Simulation summary

[r²SCAN+rVV10 with HSE06 band edges] cubic CuCl(110)/tetragonal ZnSiAs2(110) heterojunction (remark: this method missed its lab check): hole barrier from CuCl into ZnSiAs2 = -0.65 eV, electron barrier from ZnSiAs2 into CuCl = 0.02 eV
[r²SCAN+rVV10 with HSE06 band edges] monolayer MoSe2 contacted by As(01-12) (remark: this method failed a lab check: a barrier's change between two contacts, against spectra): φBn = 0.661 eV, φBp = 1.144 eV
[r²SCAN+rVV10] orthorhombic NiGe(011) grown on orthorhombic Si2N2O(110): d_min (film–substrate) = 1.88 Å, interfacial dipole shift = -0.39 eV
[r²SCAN+rVV10 with HSE06 band edges] rhombohedral trifluoride-type AlF3(01−12)/Cu(001) interface: φBn = 1.97 eV